Simulation summary

Compound & Space group & System & Theory & Remark & Result \\
\hline
monoclinic HfO2 & P21/c & Ti on Hf's site next to interstitial Li, net spin 0 μB at charge +1 and 1 μB at charge 0 & HSE & such barriers missed their lab check, and real ones can be far lower & Marcus barrier for electron capture in charge state +1 0.39 eV \\
α-cristobalite SiO2(101) with 4.9 Cl per nm² & - & one impact of a neutral 25 eV Ar atom, incident along the normal, on a line that passes 1.52 Å from Cl 1.5 Å above the top and 1.48 Å from Si 0.5 Å below the top, slab at 0 K & RPBE on r2SCAN geometries & not checked against measurements; one trajectory, not a mean & ΔE_final of the relaxed Ar-holding slab and everything that left it, at rest, relative to the untouched slab plus free Ar 2.59 eV \\